First-principles data

According to DD-RSH-CAM, Ca on Zr's site in HfZrO4 in P21 (an ordered alloy) has an E(0/2-) - E$_{VBM}$ of 1.80 eV and an E$_{CBM}$ - E(0/2-) of 4.92 eV.

At the HSE level, interstitial O near the interface of amorphous HfO2 on amorphous InGaZn4O7 (0.1 Å into the amorphous InGaZn4O7 from interface 2, bonded to 2 O at charge +2, bonded to 1 Ga + 1 Hf + 1 Zn at charge -2) (remark: one site in one model; not converged with the cell's size; this method missed its lab check) shows a disproportionation energy U_eff for 2 D^q → D^(q+1) + D^(q−1), q = -1 of -1.12 eV.

At the GGA-PBEsol level, Mg migration by the vacancy mechanism in cubic Sc2O3 in Ia-3 (path: the lowest for long-range travel, on Sc's site, paired with a vacancy of Sc, charge -4) (remark: the pair may not be bound; not checked against measurements) shows an activation energy for migration of 2.30 eV.

According to r²SCAN, a nearest-neighbor Ge$_{\mathrm{C}}$–C$_{\mathrm{i}}$ pair in carbon in Fd$\bar{3}$m (charge -1, Cs symmetry, local vibrational mode: the 2nd highest of 5 found about its light atoms) (remark: the defect has a further local mode, which wasn't calculated) has a harmonic vibrational frequency of 1631 cm-1 and a harmonic vibrational wavenumber after ¹²C → ¹³C isotopic substitution of the defect's C of 1597 cm-1.

According to rev-vdW-DF2, the SiH$_3$SiH$_2$–H bond-breaking step Si$_2$H$_6$* → SiH$_3$SiH$_2$* + H* on Si-terminated NbSi$_2$(10$\bar{1}$2) with 3.9 N(CH$_3$)$_2$ nm⁻² preadsorbed (supercell area of 1.53 nm²) (remark: the layer rearranges into a higher form than its reference, and a lower one may exist) has a Si-H bond length in the transition state (breaking bond) of 1.92 Å, an imaginary frequency of the transition state (magnitude, rigid slab) of 77 cm-1, a net charge on the adsorbate at the saddle point (Bader partitioning) of -0.64 e and a zero-point energy correction to the forward activation energy of -0.03 eV.

According to ωB97M-V//ωB97X-D3(BJ), the pre-reactive complex for gas-phase ligand exchange between Si(OCH$_3$)$_4$ and Zn(C$_2$H$_5$)$_2$ to form Si(CH$_2$CH$_3$)(OCH$_3$)$_3$ and Zn(C$_2$H$_5$)(CH$_3$O) (2S+1 = 1) (remark: not checked against measurements) has an enthalpy relative to the separated reactants at 298 K of -35.0 kJ mol⁻¹.

According to HISS + transition-state theory with a kT/h prefactor, the dangling orbital on indium coordinated by two As and one O in the vicinity of the interface that Al$_2$O$_3$ forms with the In-terminated (001) surface of InAs (0.7 Å into the InAs from interface 2, the lower cation-terminated (001) face of InAs against Al2O3, total charge +1, reaction: In-H + H on an anion → bare In + H2) (remark: one path at one site in one model; not checked against measurements) has a log10 of the ZPE-corrected forward rate constant in s⁻¹ at 125 °C of 3.0 and a log10 of the ZPE-corrected forward rate constant in s⁻¹ at 400 °C of 7.3.

According to HSE06 on r2SCAN geometries, an O atom (neighbours In at 2.13 Å (which has 4 O), In at 2.14 Å (5 O), In at 2.19 Å (6 O), In at 2.23 Å (6 O); 3.53 Å from the defect) at an O vacancy holding one H (charge 0; as H on metal; the missing O was bonded to 2 In and 1 Zn; nearest metals In at 2.1 Å, In at 2.2 Å, Zn at 2.8 Å, In at 3.5 Å and Zn at 3.7 Å) in amorphous In-Zn oxide (In:Zn = 2:1) (remark: not checked against measurements; a learned potential made the glass; it may ionize in a larger cell; this form is never the stable one in HSE06) has a Fermi contact coupling A$_{iso}$ of ¹⁷O of -55.9 MHz, a ¹⁷O hyperfine coupling A$_{xx}$ (smallest-magnitude principal value) of -45.0 MHz, an intermediate-magnitude ¹⁷O A-tensor principal component of -45.3 MHz and a ¹⁷O hyperfine coupling A$_{zz}$ (largest-magnitude principal value) of -77.4 MHz.

At the HISS level, a vacant As site close to the coherent, pseudomorphic In$_{0.5}$Ga$_{0.5}$P/GaAs(001) interface (4.9 Å into the GaAs from interface 1, site bonded to 4 Ga) (remark: one site in one model; a metastable level in HSE06; the defect moves or rebonds away from this site; not converged with the cell's size; the same calculation in HSE06 missed its lab check) shows a Fermi level position above the GaAs VBM where the stable charge state changes between -1 and -2 of 1.25 eV and a Fermi level position above the GaAs VBM where the stable charge state changes between -2 and -3 of 0.81 eV.

According to RPBE on rescaled r2SCAN geometries, a self-supporting film (orientation (100), thickness 0.22 nm) of tantalum mononitride in Fm$\bar{3}$m (1 monolayer) has a Fermi-level DOS per atom of 0.641 states/(eV atom).

According to RPBE on r2SCAN geometries, an extra Zn atom in amorphous Ta2N (relaxed from the largest voids, mean over sites) (remark: not checked against measurements; a learned potential made the glass; the glass settled further at some sites) has an insertion energy relative to bulk Zn of 0.30 eV.

According to HSE06 on r2SCAN geometries, an O atom (bonded to 2 In, 1 Ga and 1 Zn; 3.04 Å from the defect) at an O vacancy holding two H (charge 0; as two H on metals; the missing O was bonded to 4 In; nearest metals In at 2.1 Å, In at 2.2 Å, In at 2.5 Å, In at 2.5 Å and Ga at 3.6 Å) in amorphous In-Ga-Zn oxide (In:Ga:Zn = 3:1:2) (remark: such values missed their lab check; a learned potential made the glass) has a ¹⁷O C_Q of 4.16 MHz.

According to r2SCAN ΔSCF on r2SCAN+rVV10 geometries, a surface Al atom (bonded to 3 N, and to O of the adsorbate; 1.9 Å below the adsorbate-free surface's top heavy atom; one of 2 alike) beside intact adsorbed acetic acid on AlN(0001) with 3/4 ML of F (1 ML = one per top-layer Al atom) (coverage 1.00 × 10¹⁴ cm⁻²) (remark: its lab check passed, but had no case like this; the slab has an unscreened polarization field; the slab's own field lowers the top's lines by roughly 0.55 eV against the substrate's; its calibration, in a metal, may not carry over; a bond of the surface opens) has an Al 2p3/2 core ionization energy (relative to the vacuum level of the surface with no adsorbate, calibrated using one experimental peak) of 80.47 eV.

According to r²SCAN, a nearest-neighbor Cl$_{\mathrm{O}}$–Cl$_{\mathrm{O}}$ pair in alpha-aluminum oxide (lowest formation energy configuration for each q) (remark: not checked against measurements) has a relaxation volume in charge state 0 of 32.2 Å³, a rate of change of formation energy with (001) in-plane biaxial tensile strain at charge 0 of -892 meV/%, a dE_f/dε for uniaxial stress ∥ [100] (ε > 0 in tension, q = 0, min. over orientations) of -339 meV/% and a dE_f/dε for uniaxial stress ∥ [100] (ε > 0 in tension, q = 0, max. over orientations) of -289 meV/%.

According to r²SCAN, Zn$_{\mathrm{Ga}}$ in beta-gallium(III) oxide in C2/m (Ga sublattice position coordinated by 4 O atoms, mean separation 1.84 Å, total spin magnetization 2 μB (charge state +1), 1 μB (charge state 0), metastable state of the 0 defect) (remark: one charge would lose its carrier to a band; such energies were too low in their lab check) has an E$_{em}$ for electron capture at q = +1 (vertical, if radiative) of 2.29 eV.

At the r²SCAN level, an O atom (bonded to 4 Zn; 3.71 Å from the defect) at interstitial H (charge -1; as a hydroxyl; nearest metals Zn at 2.5 Å, Zn at 2.7 Å, In at 2.8 Å, Zn at 2.8 Å and In at 3.1 Å) in amorphous ternary oxide containing indium and zinc in a mole ratio of 1 to 2 (remark: such values missed their lab check; a learned potential made the glass; it may ionize in a larger cell; metals trap two of the electrons, and in HSE06 such forms are almost never as stable as charge +1; includes a lasting rearrangement of the glass) shows a ¹⁷O C_Q of -1.16 MHz and a quadrupole asymmetry parameter η of 0.82.

At the HSE level, a nearest-neighbor Ti$_{\mathrm{Si}}$–Vac$_{\mathrm{Si}}$ pair in 4H-silicon carbide in P6$_3$mc (lowest formation energy configuration for each q) (remark: not checked against measurements) shows an E(2-/3-) - E$_{VBM}$ of 2.71 eV, a ∂(ε(-2/-3) − E$_{VBM}$)/∂P of 2 meV/GPa and a pressure coefficient of the (-2/-3) transition level relative to the conduction band, as depth below the CBM of 0 meV/GPa.

According to r2SCAN+rVV10, the band of the antisymmetric Ru-O stretch of O bonded to three Ru (2 modes per cell) at the reacting site after the step OMe* → O* + CH3* (earlier: OMe is adsorbed alone) on uncovered (0001) face of ruthenium (1.0 nm² surface cell) (remark: such values missed their lab check in r2SCAN+rVV10; the product may have lower forms) has an intensity-weighted mean harmonic frequency of 428 cm-1 and a harmonic freq. (deuterated, H → D) of 428 cm-1.

At the HSE level, a nearest-neighbor In$_{\mathrm{Ga}}$–Mn$_{\mathrm{Ga}}$ pair in alpha-gallium(III) nitride (charge 0, spin 2, about Cs symmetry, nucleus: Ga with 4 N at 1.94 Å, 3.26 Å from the atom with the most spin, mean of 2 alike) (remark: the isotropic part lacks core polarization) shows a gallium-69 contact hyperfine constant of 10.3 MHz and a ⁶⁹Ga anisotropic hyperfine parameter b (A∥ = a + 2b) of 0.72 MHz.

According to ωB97M-V/C-PCM//B3LYP-D4 with no outer waters and a literature proton hydration energy, the acid dissociation [Hf(C$_3$H$_2$O$_4$)(H$_2$O)$_6$]²⁺ ⇌ [Hf(C$_3$H$_2$O$_4$)(OH)(H$_2$O)$_5$]⁺ + H⁺ in water (ligand, in any protonation state: malonate) (remark: the same calculation in ωB97M-V/SMD missed its lab check) has an acid dissociation constant (pKa) at 25 °C of -8.8.

At the transition-state theory on r2SCAN+rVV10 level, one Mn adatom at the triangular-microfaceted B step of the Re(0001) surface (remark: this method missed its lab check on barriers; only a scale, as the barrier is under 3 kT) shows a per-path rate constant for adatom hopping on the terrace at 250 °C of 1.5e+11 s⁻¹ and a per-path rate constant for adatom hopping on the terrace at 400 °C of 2.6e+11 s⁻¹.

At the r2SCAN on HSE06 geometries level, Cl on O's site next to F on O's site in monoclinic ZrO2 in P21/c (charge +1, spin 1/2, on the O site with 3 Zr at a mean 2.09 Å and the O site with 3 Zr at a mean 2.09 Å, about C1 symmetry, nucleus: Zr with 7 O at 2.05 to 2.26 Å, 3.23 Å from the atom with the most spin) (remark: not checked against measurements) shows a quadrupolar coupling constant of ⁹¹Zr of -31.8 MHz.

At the DD-PBE0 on HSE06 geometries level, Ru$_{\mathrm{Ge}}$ in tetragonal germania (charge +1, spin 3/2, about D2h symmetry, nucleus: Ge with 6 O at 1.85 to 1.91 Å, 2.93 Å from the atom with the most spin, mean of 2 alike) (remark: the isotropic part lacks core polarization) shows an a$_{iso}$(⁷³Ge) of -7.21 MHz and a ⁷³Ge anisotropic hf coupling A$_{aniso}$ (A∥ = A$_{iso}$ + 2A_aniso) of -0.40 MHz.

At the r2SCAN+rVV10//rev-vdW-DF2 level, H transfer to the surface, BH$_2$OC(CF$_3$)(CHC(CF$_3$)(O))* → BHOC(CF$_3$)(CHC(CF$_3$)(O))* + H*, on Rh(100) (remark: not checked against measurements; a lower, chelated state may have been missed) shows a reaction energy for separately adsorbed reactants and products of -0.61 eV.

According to r2SCAN+rVV10, the reaction Zn(PMe3)* + PMe3(g) → Zn(PMe3)2* at a top Zn atom (originally bonded to 5 F) on (110) surface of ZnF$_2$ (1.65 nm² supercell) (remark: not checked against measurements; a state may be metastable) has a ligand-uptake reaction energy of 0.11 eV.

According to harmonic transition-state theory on RPBE//rev-vdW-DF2, the SiH$_2$N(CH$_3$)$_2$–H bond-breaking step SiH$_3$N(CH$_3$)$_2$* → SiH$_2$N(CH$_3$)$_2$* + H* on Si-terminated CoSi$_2$(111) with 0.7 iPr-dad nm⁻² preadsorbed (1.49 nm² cell, iPr-dad: 1,4-diisopropyl-1,4-diazabutadiene) (remark: any barrier to entering the layer is left out; the saddle is mainly another motion than the bond's breaking; may be too fast, as any rise to the separated fragments isn't counted) has a log10 γ (reaction probability per gas-phase collision with the surface, no blocking by the layer, 300 °C) of -12.6.

According to r²SCAN, a nearest-neighbor Au$_{\mathrm{Si}}$–Sn$_{\mathrm{Si}}$ pair in diamond cubic silicon (lowest formation energy configuration for each q) (remark: the spin is unsure) has an algebraically smallest eigenvalue of P$_{ij}$, the elastic dipole tensor, in the 0 charge state (positive if the crystal expands) of -0.2 eV, an intermediate eigenvalue of the elastic dipole tensor in charge state 0 (positive for lattice expansion) of 8.7 eV and a highest principal component of the elastic dipole tensor, P$_{max}$ (charge state 0, positive for expansion of the host) of 16.7 eV.

According to RPBE, interstitial C at the coincidence interface of Si-terminated NiSi2(111) with O-terminated α-quartz SiO2(0001) (one solute atom per 0.88 nm², matched at 7:4 surface cells, rotated by 19.1°, SiO2 strained by 2.4% and 2.4%) (remark: the same calculation in r2SCAN missed its lab check; an idealized interface, with no sites tried inside the SiO2; the partner has distorted; the conductor would break within itself first; the bare oxygen-rich face may have a lower form) has a Rice-Wang change in work of separation per solute atom, solute on the NiSi$_2$ fracture surface (negative if embrittling) of -0.15 eV.

At the PBEsol ΔSCF on r2SCAN+rVV10 geometries level, a Zr atom (in C13H17O4Zr; bonded to O and 6 C, and to O of the surface) of the adsorbed product of the step O-Zr(MeCp)2(OMe)* + O3 → O-Zr(MeCp)(OMe)(MeCpO3)* (earlier: Zr(MeCp)2Me(OMe) binds at O-H and loses Me as CH4) on SiO$_2$(101) (α-cristobalite, single SiOH: 4.9 nm⁻²) (coverage 0.61 × 10¹⁴ cm⁻²) (remark: its lab check passed, but had no case like this; its calibration, in a metal, may not carry over; the product may have lower forms; less sure for a transition metal in a compound) shows a Zr 3d5/2 core ionization energy (relative to the vacuum level of the surface with no adsorbate, calibrated using one experimental peak) of 186.92 eV.

According to harmonic transition-state theory on RPBE//rev-vdW-DF2, the reaction H2* + Cl* → HCl* + H* on Al-terminated Al3Ta(110) precovered with 8.6 Cl per nm² (1.4 nm² cell) (remark: the surface itself rearranges; an adsorbed state may be short-lived; the layer has a lower arrangement that the search missed; may include a further rebuilding of the surface) has a log10 k$_{fwd}$ (s⁻¹ per site, unit coverages) at 200 °C of -11.1, a log10 k$_{fwd}$ (s⁻¹ per site, unit coverages) at 300 °C of -7.6 and a log10 k$_{fwd}$ (s⁻¹ per site, unit coverages) at 400 °C of -5.1.

At the HSE06 on r2SCAN geometries level, 3C-SiC (space group F-43m) doped with 3.0×10²¹ cm⁻³ Pb occupying 6.25% of the Si sites (periodic dopants in the neutral charge state, lattice vectors of the r2SCAN-relaxed undoped host, spin-orbit effects omitted) (remark: this method missed its lab check) shows a computed ΔE$_g$ on doping (host-like band edges) of 0.048 eV.

According to optB88-vdW//rev-vdW-DF2, atomic Cl adsorbed on Al/Ni-terminated NiAl(110) precovered with 12.8 Al per nm² (supercell area of 0.94 nm²) (remark: the same calculation in rev-vdW-DF2 missed its lab check on clean surfaces; the surface itself rearranges) has a binding energy to the surface (negative if bound) of -3.88 eV and a shift in adsorption energy vs. the clean surface (positive if weaker) of -0.60 eV.